Simulation summary

Crystal  Space group  Case  Theory  Vacuum work function [eV]
tetragonal dihafnium silicide (312) surface  I4/mcm  -  LDA  4.06
orthorhombic NbRe (010) surface  Cmmm  -  r²SCAN  4.63
LiSc3Pt4  P4/mmm  (110) surface  r2SCAN+rVV10  3.92
tetragonal Ti4NbC4 (001) surface  I4/m  -  r²SCAN  3.92
trigonal Ti3NiZn2 (11-20) surface  P-3m1  -  r2SCAN+rVV10  4.37
Co4Pt  I4/m  (100) surface  r2SCAN+rVV10  4.47
V6Fe7  R-3m  (20-25) surface  r²SCAN  4.42
orthorhombic ScPtSi2 (013) surface  Pnma  -  r²SCAN  4.54
tetragonal BaAgTe2 (110) surface  P4/nmm  -  r²SCAN  2.92
tetragonal Re2Al (001) surface  I4/mmm  -  PBEsol  4.15
cubic LiPt2 (100) surface  Fd-3m  -  r²SCAN  4.86
monoclinic ordered Hf1.5Ti0.5N (201) surface  C2/m  -  r²SCAN  3.41
TiRhSi  Pnma  (013) surface  r²SCAN  4.37
Fe2TiSi  Fm-3m  (110) surface, no spin  r²SCAN  4.42
orthorhombic ErTi4N6 (130) surface  Cmcm  -  r²SCAN  2.96
VCuAl2  P4/mmm  (111) surface  r²SCAN  4.57